Calculated properties

SevenNet-0+D3(BJ) (machine-learned potential) predicts that a neutral vacancy on the O sublattice (V(O)) in TiSiN₂O (Cc, #9) (supercell size: 30 atoms, reference: pure elements) has an E_form of 6.03 eV.

PBEsol gives a neutral Sn-on-Ge antisite defect (Sn(Ge)) in Sn₃Ge₃N₈ (R3̄m, #166) (supercell size: 28 atoms, reference: pure elements) an E_form of 0.64 eV.

PW91 gives a neutral vacancy on the Se sublattice (V(Se)) (site 2 of 3) in Zn₂SSe (P3m1, #156) (supercell size: 36 atoms, reference: pure elements) (remark: doubtful: it includes the strain energy of another functional's geometry) an E_form of 2.87 eV.

r2SCAN predicts that a neutral Ni-on-Cu antisite in NiCu2 (I4/mmm) (27-atom cell, Cu-rich) has an E_form of 0.00 eV.

PBEsol predicts that a neutral vacancy on the In sublattice (V(In)) (site 1 of 2) in In₂GaSb₃ (P3m1, #156) (supercell size: 24 atoms, reference: pure elements) has an E_form of 2.06 eV.

PW91 gives a neutral Cd vacancy in spinel CdIn2O4 (Fd-3m) (28-atom cell, from the pure elements) (remark: doubtful: it includes the strain energy of another functional's geometry) an E_form of 5.63 eV.

PBEsol gives a neutral Ge-on-Si antisite (site 2 of 8) in GeSi2 (Cm) (24-atom cell, Si-rich) an E_form of -0.03 eV.

PBE+D3(BJ) gives a neutral vacancy on the Se sublattice (V(Se)) (next to 3 Ti) in TiSnSe₄ (P3̄m1, #164) (supercell size: 24 atoms, reference: pure elements) an E_form of 2.58 eV.

PBEsol gives a neutral vacancy on the Cd sublattice (V(Cd)) in CdNi₃O₄ (Pm3̄m, #221) (supercell size: 32 atoms, reference: pure elements) an E_form of 1.48 eV.

PBE gives a neutral vacancy on the Ru sublattice (V(Ru)) in LaAlRu (Imma, #74) ((001) biaxial strain ε = +2.25% (indexed on the ordered crystal's axes), 24 atoms per cell, elemental reference states) an E_form of 0.96 eV.

PET-OMat-S (machine-learned potential) gives a neutral vacancy on the Ni sublattice (V(Ni)) in PtNiSi₂ (Pmc2₁, #26) (supercell size: 32 atoms, reference: pure elements) an E_form of 1.78 eV.

r2SCAN gives a neutral P-on-In antisite defect (P(In)) (site 1 of 4) in In₄GaP₃As₂ (Cm, #8) (supercell size: 30 atoms, reference: pure elements) (remark: doubtful: it includes the strain energy of another functional's geometry) an E_form of 2.33 eV.

r²SCAN+D3(BJ) gives a neutral Te-on-Se antisite defect (Te(Se)) (site 2 of 2) in Cd₂SeTe (P2, #3) (supercell size: 24 atoms, reference: pure elements) (remark: doubtful: it includes the strain energy of another functional's geometry) an E_form of 0.38 eV.

r2SCAN predicts that a neutral N vacancy (next to 3 Ge and 1 Si) in SnGe4SiN8 (C2/m) (28-atom cell, from the pure elements) has an E_form of 3.03 eV.

MACE-MPA-0 (machine-learned potential) predicts that a neutral vacancy on the Ga sublattice (V(Ga)) in wurtzite gallium phosphide (P6₃mc, #186) (36-site supercell, μ_Ga at the Ga-rich limit) has an E_form of 2.71 eV.

PET-OMat-S (machine-learned potential) predicts that a neutral vacancy on the Ge sublattice (V(Ge)) in Zr₃Ge₃N₈ (R3, #146) (supercell size: 28 atoms, reference: pure elements) has an E_form of 6.21 eV.

PBE predicts that a neutral vacancy on the Ni sublattice (V(Ni)) (site 4 of 5) in Pt₃Ni₅Si₈ (Pm, #6) (supercell size: 32 atoms, reference: pure elements) has an E_form of 1.78 eV.

WC gives a neutral In-on-As antisite defect (In(As)) in In₂GaP₂As (P3m1, #156) (supercell size: 24 atoms, reference: pure elements) (remark: doubtful: it includes the strain energy of another functional's geometry) an E_form of 1.63 eV.

PBE gives a neutral vacancy on the La sublattice (V(La)) in LaIrGe₃ (I4mm, #107) (supercell size: 25 atoms, reference: pure elements) an E_form of 4.02 eV.

PET-OMat-S (machine-learned potential) predicts that a neutral S-on-Se antisite defect (S(Se)) in Sn₄S₅Se₃ (R3m, #160) (supercell size: 24 atoms, reference: pure elements) has an E_form of -0.04 eV.

SevenNet-l3i5 (machine-learned potential) gives a neutral vacancy on the Al sublattice (V(Al)) (site 1 of 3) in GaAl₅As₆ (Pmm2, #25) (supercell size: 24 atoms, reference: pure elements) an E_form of 2.61 eV.

SevenNet-l3i5 (machine-learned potential) predicts that a neutral Mg-on-Ti antisite defect (Mg(Ti)) in Mg₂TiSiO₆ (R3, #146) (supercell size: 40 atoms, reference: pure elements) has an E_form of 5.46 eV.

rVV10 gives a neutral Se-on-S antisite in MoSSe (Pnma) (24-atom cell, from the pure elements) an E_form of 0.58 eV.

PET-OMat-S (machine-learned potential) gives a neutral vacancy on the Zr sublattice (V(Zr)) (6-fold site) in zirconium(IV) nitride (I4₁/amd, #141) (28-site supercell, μ_N at the N-rich limit) an E_form of 6.95 eV.